## CoHf6N2Zn5 (space group R-3m), far pair
r2SCAN+SOC results
near-Fermi-level density of states (DOS, window half-width ≈ 0.4 eV): 0.498 states/eV per atom

## Al4Ge2Mg2Rh (space group C2/m)
optB86b-vdW results
near-Fermi-level density of states (DOS, window half-width ≈ 0.4 eV): 0.246 states/eV per atom

## xifengite (Fe5Si3), Be atom occupying a Si lattice site, 1 in 12
r2SCAN results
near-Fermi-level density of states (DOS, window half-width ≈ 0.4 eV): 0.662 states/eV per atom
electron spin polarization in an energy window around E_F: -59.69 %
total magnetic moment per cell: 39.07 Bohr magnetons
maximum local spin moment: 2.775 Bohr magnetons

## O8Pb3SrV2 (space group Amm2)
PBEsol results
near-Fermi-level density of states (DOS, window half-width ≈ 0.4 eV): 0.282 states/eV per atom
electron spin polarization in an energy window around E_F: 77.16 %
maximum local spin moment: 0.666 Bohr magnetons

## AgAu2 (space group I41/amd), neutral interstitial Au, 24-atom cell
N12 results
near-Fermi-level density of states (DOS, window half-width ≈ 0.4 eV): 0.273 states/eV per atom

## Al8LaSc3 (space group Cm), Hf atom occupying a Sc lattice site (next to 12 Al, 3 La and 1 Sc), 1 in 9
rev-vdW-DF2 results
near-Fermi-level density of states (DOS, window half-width ≈ 0.4 eV): 0.576 states/eV per atom

## CNTa2 (space group Cmc21)
HSE06 results
near-Fermi-level density of states (DOS, window half-width ≈ 0.4 eV): 0.426 states/eV per atom

## Al2AuCu3 (space group I41/amd)
HSE06 results
near-Fermi-level density of states (DOS, window half-width ≈ 0.4 eV): 0.188 states/eV per atom

## ordered HfIn0.5Al0.5 (space group P4/mmm)
PBEsol results
near-Fermi-level density of states (DOS, window half-width ≈ 0.4 eV): 0.649 states/eV per atom
Voigt–Reuss–Hill shear modulus: 54.37 GPa
Hill Young's modulus E_H: 140.5 GPa
second-order elastic constant C11: 190.6 GPa
second-order elastic constant C12: 78.31 GPa
second-order elastic constant C13: 74.16 GPa

## Al7AuLa2 (space group P4mm)
PBEsol results
near-Fermi-level density of states (DOS, window half-width ≈ 0.4 eV): 0.403 states/eV per atom

## Fe6Ni5Pd (space group Cmmm), neutral Fe vacancy (next to 4 Fe, 6 Ni and 2 Pd), 36-atom cell
PBEsol results
near-Fermi-level density of states (DOS, window half-width ≈ 0.4 eV): 0.865 states/eV per atom
electron spin polarization in an energy window around E_F: -36.01 %
maximum local spin moment: 2.767 Bohr magnetons

## Se5SnTe5Zr4 (space group P3m1), neutral Sn antisite on the Te site (site 4 of 5), 45-atom cell
LDA results
near-Fermi-level density of states (DOS, window half-width ≈ 0.4 eV): 0.394 states/eV per atom

## 2H-NbS2 (space group P63/mmc)
HSE06 results
near-Fermi-level density of states (DOS, window half-width ≈ 0.4 eV): 0.608 states/eV per atom

## Nb8Al (space group Fmmm), neutral Al vacancy, 36-atom cell
PBEsol results
near-Fermi-level density of states (DOS, window half-width ≈ 0.4 eV): 1.103 states/eV per atom

## Rh7Pt5 (space group C2/m), Au substituting for Rh (next to 5 Pt and 7 Rh), 1 in 21
PBEsol results
near-Fermi-level density of states (DOS, window half-width ≈ 0.4 eV): 1.545 states/eV per atom

## SrCu2SnSb2 (space group P-3m1), P substituting for Sb, 1 in 8
AM05 results
near-Fermi-level density of states (DOS, window half-width ≈ 0.4 eV): 0.215 states/eV per atom